Calculated properties

In6N2P3Sb (Pm, monoclinic) | PBEsol | reflectance (589 nm) 31.49 % | index of refraction n for 589 nm light 3.243 | k (589 nm) 0.966 | index of refraction n for 193 nm light 1.333 | k (193 nm) 2.385
LuSiNO2 (Imma, orthorhombic) | HSE06 | calculated VBM–CBM gap 3.70 eV